{"compound": "bare monoclinic HfO2(-111)", "system": "surface Hf atom (bonded to 6 O and H; 1.1 Å below the adsorbate-free surface's top heavy atom) beside intact adsorbed B2H6, coverage 0.76 per nm²", "method": "r2SCAN+rVV10", "remark": "at best metastable, as a reacted form is lower", "minimum bond distance r_min(Hf–O) [angstrom]": 2.02, "longest Hf–O bond length [angstrom]": 2.24, "d(Hf–H) [angstrom]": 2.32}